Calculated properties

Al on Si's site with added H near the interface of nitrided SiO2 on the polar faces of 4H-SiC, 0.5 Å into the 4H-SiC from interface 1, the Si face, (0001), of 4H-SiC against nitrided SiO2
functional: hybrid DFT (HSE06)
remark: one site in one model; its depth differs with its charge; not checked against measurements
passivation reaction energy referenced to H2 molecules, with the Fermi level at midgap of 4H-SiC (negative = exothermic): -0.83 eV

W_Ga with added H near the a-HfO2/a-InGaZnO4 interface, 6.1 Å into the amorphous InGaZnO4 from interface 1
functional: HISS
remark: one site in one model; includes a wider rearrangement of the stack; an unsure charge correction; not checked against measurements
passivation reaction energy at the midgap Fermi level of amorphous InGaZnO4, chemical potential set by H2 molecules (negative if exothermic): -2.10 eV